We ran r2SCAN meta-GGA on HfInPt₆ (space group No. 123) and found that its Hf–Pt nearest-neighbor distance is 2.80 Å, its distance between nearest platinum atoms is 2.80 Å and its Pt–In nearest-neighbor distance is 2.84 Å.